{"compound": "rhombohedral Bi₆MnSe₁₀", "space_group": "#166", "method": "r2SCAN+rVV10", "centroid of the Bi-projected phonon DOS [1/cm]": 74, "centroid of the Mn-projected phonon DOS [1/cm]": 121, "centroid of the Se-projected phonon DOS [1/cm]": 122}
{"compound": "RbLiNpCl6", "space_group": "P-31c", "method": "r2SCAN+rVV10", "centroid of the Rb-projected phonon DOS [1/cm]": 70, "centroid of the Li-projected phonon DOS [1/cm]": 231, "centroid of the Np-projected phonon DOS [1/cm]": 100, "centroid of the Cl-projected phonon DOS [1/cm]": 148}
{"compound": "tetragonal NdZnSbO", "space_group": "#129", "method": "r²SCAN", "centroid of the Nd-projected phonon DOS [1/cm]": 125, "centroid of the Zn-projected phonon DOS [1/cm]": 121, "centroid of the Sb-projected phonon DOS [1/cm]": 111, "centroid of the O-projected phonon DOS [1/cm]": 378}
{"compound": "monoclinic Fe₆Ge₅", "space_group": "#12", "method": "r²SCAN", "centroid of the Fe-projected phonon DOS [1/cm]": 194, "centroid of the Ge-projected phonon DOS [1/cm]": 167}
{"compound": "cubic Na₃Bi", "method": "r2SCAN+rVV10", "centroid of the Na-projected phonon DOS [1/cm]": 131, "centroid of the Bi-projected phonon DOS [1/cm]": 55}
{"compound": "CuZnPdO4", "space_group": "Imma", "method": "r²SCAN", "centroid of the Cu-projected phonon DOS [1/cm]": 215, "centroid of the Zn-projected phonon DOS [1/cm]": 177, "centroid of the Pd-projected phonon DOS [1/cm]": 268, "centroid of the O-projected phonon DOS [1/cm]": 467}
{"compound": "monoclinic RbCrCl₃", "space_group": "#15", "method": "r2SCAN+U+rVV10", "centroid of the Rb-projected phonon DOS [1/cm]": 61, "centroid of the Cr-projected phonon DOS [1/cm]": 183, "centroid of the Cl-projected phonon DOS [1/cm]": 161}
{"compound": "orthorhombic CaLaAl₃O₇", "space_group": "#35", "method": "r²SCAN", "centroid of the Ca-projected phonon DOS [1/cm]": 187, "centroid of the La-projected phonon DOS [1/cm]": 130, "centroid of the Al-projected phonon DOS [1/cm]": 492, "centroid of the O-projected phonon DOS [1/cm]": 457}
{"compound": "trigonal Rb₂HfF₆", "space_group": "#164", "method": "r²SCAN", "centroid of the Rb-projected phonon DOS [1/cm]": 77, "centroid of the Hf-projected phonon DOS [1/cm]": 156, "centroid of the F-projected phonon DOS [1/cm]": 264}
{"compound": "trigonal SrCa₂Sb₂", "space_group": "#164", "method": "r2SCAN+rVV10", "centroid of the Sr-projected phonon DOS [1/cm]": 93, "centroid of the Ca-projected phonon DOS [1/cm]": 166, "centroid of the Sb-projected phonon DOS [1/cm]": 96}
{"compound": "hexagonal SrSb", "space_group": "#189", "method": "r2SCAN+rVV10", "average phonon wavenumber [1/cm]": 101, "equivalent Debye temperature for the first phonon frequency moment [K]": 194, "largest frequency gap in the phonon band structure [1/cm]": 8, "zero-point vibrational energy [meV atom⁻¹]": 18.8, "specific heat at constant volume at 298 K [J/(g K)]": 0.233}
{"compound": "trigonal YScIrO₆", "space_group": "#163", "method": "r²SCAN", "centroid of the Y-projected phonon DOS [1/cm]": 160, "centroid of the Sc-projected phonon DOS [1/cm]": 265, "centroid of the Ir-projected phonon DOS [1/cm]": 200, "centroid of the O-projected phonon DOS [1/cm]": 438}
{"compound": "hexagonal Au₂InGa₂", "space_group": "#194", "method": "r²SCAN", "centroid of the Au-projected phonon DOS [1/cm]": 87, "centroid of the In-projected phonon DOS [1/cm]": 106, "centroid of the Ga-projected phonon DOS [1/cm]": 136}
{"compound": "tetragonal Ba₂HfS₄", "space_group": "#139", "method": "r2SCAN+rVV10", "centroid of the Ba-projected phonon DOS [1/cm]": 76, "centroid of the Hf-projected phonon DOS [1/cm]": 121, "centroid of the S-projected phonon DOS [1/cm]": 207}
{"compound": "In2MoSbO8", "space_group": "Cmmm", "method": "r2SCAN+U", "centroid of the In-projected phonon DOS [1/cm]": 179, "centroid of the Mo-projected phonon DOS [1/cm]": 251, "centroid of the Sb-projected phonon DOS [1/cm]": 231, "centroid of the O-projected phonon DOS [1/cm]": 453}
{"compound": "trigonal RbMgScCl₆", "space_group": "#163", "method": "r2SCAN+rVV10", "centroid of the Rb-projected phonon DOS [1/cm]": 71, "centroid of the Mg-projected phonon DOS [1/cm]": 239, "centroid of the Sc-projected phonon DOS [1/cm]": 231, "centroid of the Cl-projected phonon DOS [1/cm]": 162}
{"compound": "PbCo2(HPO3)3", "space_group": "Cm", "method": "r2SCAN+U", "centroid of the Pb-projected phonon DOS [1/cm]": 65, "centroid of the Co-projected phonon DOS [1/cm]": 199, "centroid of the H-projected phonon DOS [1/cm]": 1473, "centroid of the P-projected phonon DOS [1/cm]": 582, "centroid of the O-projected phonon DOS [1/cm]": 473}
{"compound": "CH8BeF4LiNO", "space_group": "P21/c", "method": "r2SCAN+rVV10", "centroid of the Li-projected phonon DOS [1/cm]": 458, "centroid of the Be-projected phonon DOS [1/cm]": 722, "centroid of the C-projected phonon DOS [1/cm]": 702, "centroid of the O-projected phonon DOS [1/cm]": 343, "centroid of the N-projected phonon DOS [1/cm]": 703, "centroid of the H-projected phonon DOS [1/cm]": 1729}
{"compound": "Sr4CoTaO8", "space_group": "Cmmm", "method": "r2SCAN+U", "centroid of the Sr-projected phonon DOS [1/cm]": 144, "centroid of the Co-projected phonon DOS [1/cm]": 331, "centroid of the Ta-projected phonon DOS [1/cm]": 194, "centroid of the O-projected phonon DOS [1/cm]": 413}
{"compound": "orthorhombic CuRuF₇", "space_group": "#74", "method": "r²SCAN", "centroid of the Cu-projected phonon DOS [1/cm]": 205, "centroid of the Ru-projected phonon DOS [1/cm]": 282, "centroid of the F-projected phonon DOS [1/cm]": 313}
{"compound": "triclinic Y₃AgO₆", "space_group": "#2", "method": "r²SCAN", "centroid of the Ag-projected phonon DOS [1/cm]": 204, "centroid of the Y-projected phonon DOS [1/cm]": 188, "centroid of the O-projected phonon DOS [1/cm]": 411}
{"compound": "orthorhombic Ba₃GaS₄Br", "space_group": "#62", "method": "r2SCAN+rVV10", "centroid of the Ba-projected phonon DOS [1/cm]": 83, "centroid of the Ga-projected phonon DOS [1/cm]": 196, "centroid of the S-projected phonon DOS [1/cm]": 208, "centroid of the Br-projected phonon DOS [1/cm]": 95}
{"compound": "tetragonal BiGaAlSe₄", "space_group": "#126", "method": "r2SCAN+rVV10", "centroid of the Bi-projected phonon DOS [1/cm]": 74, "centroid of the Ga-projected phonon DOS [1/cm]": 177, "centroid of the Al-projected phonon DOS [1/cm]": 308, "centroid of the Se-projected phonon DOS [1/cm]": 144}
{"compound": "rhombohedral Pb₂O₃", "space_group": "#148", "method": "r2SCAN+rVV10", "centroid of the Pb-projected phonon DOS [1/cm]": 109, "centroid of the O-projected phonon DOS [1/cm]": 352}